Task: estimate the ωB97M-V//r²SCAN+rVV10 result for the reaction TiCl3* → TiCl2* + Cl* (further dissociation; following TiCl4 → TiCl3* + Cl*; the grafted Ti is bonded to two O of the surface) on bare monoclinic HfO2(-111) (1.31 nm² cell) (remark: not checked against measurements).
Answer: reaction energy -0.12 eV

Q: What does DFT (r2SCAN) give for an O atom (of a hydroxyl; neighbours Zn at 2.07 Å (which has 4 O), In at 2.13 Å (6 O), In at 2.19 Å (5 O); H at 0.998 Å; 1.0 Å from the defect) at interstitial H (charge +1; as a hydroxyl; nearest metals Zn at 2.4 Å, Zn at 2.4 Å, In at 2.5 Å, In at 2.6 Å and Ga at 2.7 Å) in non-crystalline In–Ga–Zn oxide with [In]:[Ga]:[Zn] = 2:1:2 (remark: not checked against measurements; a learned potential made the glass; without the cell's charged background, about 0.2 eV higher per unit of positive charge; with the core hole its sign may differ)?
A: The O 1s XPS binding energy shift (initial-state approximation) referenced to the mean of all O sites in the defect-free film is 0.97 eV and the defect-induced initial-state shift in the O 1s binding energy of the same atom is 1.71 eV.

Q: What does r²SCAN on r²SCAN+rVV10 geometries give for a surface O atom (bonded to H and 2 La; accepting an H bond from N; 0.1 Å above the adsorbate-free surface's top heavy atom) beside intact adsorbed aniline on hydroxyl-covered hexagonal La₂O₃(0001) bearing 10.0 OH groups per square nanometer (coverage 0.83 per nm²) (remark: one of several forms of this termination; the surface is metastable, as it has a lower form; a bond of the surface opens)?
A: The Bader charge on O in the ground state is -1.32 e.

Task: estimate the HSE06-D3(BJ)//r²SCAN+rVV10 with a ωB97M-V cluster correction result for the reaction B-O-H* + Sn(NMe2)4 → B-O-Sn(NMe2)3* + HNMe2 (next cycle's ligand exchange; following O-H* + BCl3 → O-BCl2* + HCl and then O-BCl2* + H2O → O-BCl(OH)* + HCl and then O-BCl(OH)* + H2O → O-B(OH)2* + HCl; the grafted B is bonded to one O of the surface) on OH-terminated α-cristobalite SiO₂(101) with 4.9 OH nm⁻² as single silanols (1.63 nm² cell) (remark: r2SCAN+rVV10 missed its lab check on barriers; a lower path may exist).
Answer: E_act (adsorbed reactants → TS) 0.52 eV, relative energy of the TS (separated reactants = 0) -1.06 eV, activation barrier for the reverse reaction, starting from the adsorbed products 1.25 eV and effective barrier with desorption included (largest climb from any state to a later one along the reaction path) 1.57 eV

Q: What does r²SCAN+rVV10 give for a single Sn atom adsorbed at an A-type, square-microfaceted step of Pt(111) (remark: the slab's magnetism may be an artefact)?
A: The adsorption energy difference between the foot of the step and the terrace (step minus terrace, negative if the step is favored) is -0.755 eV.

Task: estimate the rev-vdW-DF2 result for the reaction N2O* → N2* + O* on Mo(110) precovered with 2.3 (Cp) per nm² (1.75 nm² cell).
Answer: N-O bond length in the transition state (breaking bond) 1.67 Å, transition-state imaginary-mode wavenumber with immobile slab atoms, sign dropped 373 1/cm, net Bader charge on the adsorbate in the activated complex -1.72 e and ZPE correction to Ea,fwd -0.03 eV

Task: estimate the ωB97M-V/C-PCM//B3LYP-D4 result for the aqueous oxidation of the Si-As bond of SiF3-AsH2 (a cluster model of arsenic-doped silicon) by HO2⁻ (3 further explicit waters, etchant at 1 mol/L, multistep oxidation) (remark: this method missed its lab check).
Answer: Gibbs free energy of the reactant complex relative to the separated reactants at 25 °C 32.9 kJ mol⁻¹, Gibbs free energy of the intermediate (adduct) relative to the separated reactants at 25 °C -63.0 kJ mol⁻¹, Gibbs free energy of TS2 (As–O bond formation, Si–As and O–O bond cleavage, H transfer) relative to the separated reactants at 25 °C -17.2 kJ mol⁻¹ and free energy of the product complex with respect to the isolated reactants at 25 °C -457.6 kJ mol⁻¹

Task: estimate the DFT (r2SCAN) result for a Zn atom (bonded to 4 O; 3.10 Å from the defect) at an O vacancy holding one H (charge +1; as H on metal; the missing O was bonded to 1 In, 1 Ga and 1 Zn; nearest metals Ga at 2.1 Å, Zn at 2.1 Å, In at 2.7 Å, Ga at 2.7 Å and Zn at 3.1 Å) in non-crystalline In–Ga–Zn oxide with [In]:[Ga]:[Zn] = 1:4:1 (remark: not checked against measurements; a learned potential made the glass; without the cell's charged background, about 0.2 eV higher per unit of positive charge; with the core hole its sign may differ).
Answer: Zn 1s XPS binding energy shift (initial-state approximation) referenced to the mean of all Zn sites in the defect-free film 0.06 eV and defect-induced initial-state shift in the Zn 1s binding energy of the same atom 0.04 eV

Q: What does DFT (LDA) give for Be-alloyed rock-salt SrO containing 2 Be in place of Sr per 16 formula units (one quasi-random cell, stress-free, space group P-1, pseudocubic axes a ≤ b ≤ c) (remark: the same calculation in PBEsol on the r2SCAN+rVV10 structure missed its lab check)?
A: The high-frequency dielectric constant along a is 3.72, the electronic dielectric constant ε∞ along b is 3.72 and the high-frequency dielectric constant along c is 3.70.

Q: What does DD-PBE0 on HSE06 geometries give for N on O's site next to Si on Zr's site in monoclinic ZrO2 in P21/c (charge 0, spin 1/2, on the O site with 4 Zr at a mean 2.21 Å, about C1 symmetry, nucleus: Zr with 6 O at 2.03 to 2.26 Å and 1 N at 2.46 Å, 2.46 Å from the atom with the most spin) (remark: this charge is never the stable one; the isotropic part is numerically unsure by about 3 MHz; the isotropic part lacks core polarization)?
A: The isotropic hyperfine parameter a for zirconium-91 is -3.65 MHz.

Task: estimate the DFT-PBEsol result for Al diffusion along the (112̄2)[11̄00] symmetric tilt grain boundary in hcp Ru (remark: the same calculation in r2SCAN missed its lab check).
Answer: ΔE_sub of Al relative to the most stable Al state there 0.00 eV and relative stability of the Al_Ru–V_Ru pair (energy above the most stable Al state there) 2.31 eV

Task: estimate the LAK on r²SCAN geometries result for an O atom (bonded to 1 Ga and 2 Zn at 1.80 to 1.94 Å) (the lower in coupling of 2 such) in amorphous Ga-Zn oxide (Ga:Zn = 1:1) (defect-free, quenched sample 7) (remark: such values missed their lab check; a learned potential made the glass).
Answer: nuclear quadrupole coupling constant C_Q of ¹⁷O 3.42 MHz